| Compound | Symmetry | Method | Remark | ΔE_mix vs. Pm3̄m CsCdBr₃ and Pm3̄m CsHgBr₃ [meV atom⁻¹] |
|---|---|---|---|---|
| Cs₂CdHgBr₆ | Fm3̄m, #225 | PBE+D3(BJ) | doubtful: the cell and its end members may not have kept one structure | 5.919 |